DFT results

LaIr₃Pt₂ (P6/mmm, hexagonal)
functional: r2SCAN+SOC
density of states within about 0.4 eV of the Fermi level: 0.817 states/eV per atom

LaNi₂GeN (C2/c, monoclinic)
functional: DFT-LDA
density of states within about 0.4 eV of the Fermi level: 0.645 states/eV per atom